Computed values

With r2SCAN+rVV10, we obtain for the band of the Si-C stretch of CH2 bonded to C and Si (mixed with the skeletal bend at Si bonded to C, two Cl and O; symmetric Si-O stretch of O bonded to two Si; one mode per cell) at the reacting site after the step O-H* + Si(nPr)Cl3 → O-Si(nPr)Cl2* + HCl on amorphous SiO₂ with a surface OH density of 4.1 nm⁻² (in-plane cell area of 1.5 nm²) (remark: not checked against measurements; one small patch, and a learned potential made the glass; the product may have lower forms) an IR intensity per cell from the dynamic dipole normal to the surface of 2.8 km/mol.